| formula | symmetry | system | method | remark | A_iso(²⁹Si) [MHz] | A_dip(²⁹Si) (A∥ = A_iso + 2A_dip) [MHz] |
|---|---|---|---|---|---|---|
| 4H-SiC | P63mc | Mg on Si's site next to Sc on Si's site, 4H polytype, charge 0, spin 3/2, on the hexagonal site of Si and the quasi-cubic site of Si, about Cs symmetry, nucleus: Si with 4 C at 1.82 to 1.88 Å, 3.95 Å from the atom with the most spin, mean of 2 alike | DD-PBE0 on HSE06 geometries | the ground state is unsure; the isotropic part lacks core polarization | 8.03 | -0.57 |